DFT results

vacuum-separated Hf0.5Zr0.5O2 (010) slab containing 6 cation planes and constructed from the non-centrosymmetric orthorhombic structure (space group Pca2_1), c as the polar axis, Hf layers alternating with Zr layers, each surface carrying 2 adsorbed HCl per 27 Å² by r2SCAN+rVV10 (remark: not checked against measurements) → interlayer relaxation between cation layers 1 and 2 relative to the bulk (numbered from the surface, averaged over both faces) -1.9 %, interlayer relaxation between cation layers 2 and 3 relative to the bulk (numbered from the surface, averaged over both faces) 0.0 %, interlayer relaxation between cation layers 3 and 4 relative to the bulk (numbered from the surface, averaged over both faces) -0.5 %